With transition-state theory with Eckart tunneling on r²SCAN-D4//ωB97X-D3(BJ), we obtain for the gas-phase ligand exchange NiCp(NO) + Al(CH3)3 → Ni(CH3)(NO) + Al(CH3)2Cp (remark: not checked against measurements; in ωB97M-V at 300 °C it's limited by the products' separation, so only an upper bound; spin-contaminated; overstated, as the saddle lies below the reactants) a log10 k at 100 °C (high-pressure limit, k in cm³ molecule⁻¹ s⁻¹) of -31.8, a log10 k at 200 °C (high-pressure limit, k in cm³ molecule⁻¹ s⁻¹) of -26.7, a log10 k at 300 °C (high-pressure limit, k in cm³ molecule⁻¹ s⁻¹) of -23.4 and a log10 k at 400 °C (high-pressure limit, k in cm³ molecule⁻¹ s⁻¹) of -21.0.
With transition-state theory with Eckart tunneling on r²SCAN-D4//ωB97X-D3(BJ), we obtain for the gas-phase ligand exchange ReF6 + BCl3 → ReClF5 + BCl2F (remark: not checked against measurements; strong spin-orbit coupling is left out) a log10 k at 100 °C (high-pressure limit, k in cm³ molecule⁻¹ s⁻¹) of -26.4, a log10 k at 200 °C (high-pressure limit, k in cm³ molecule⁻¹ s⁻¹) of -23.9, a log10 k at 300 °C (high-pressure limit, k in cm³ molecule⁻¹ s⁻¹) of -22.2 and a log10 k at 400 °C (high-pressure limit, k in cm³ molecule⁻¹ s⁻¹) of -21.1.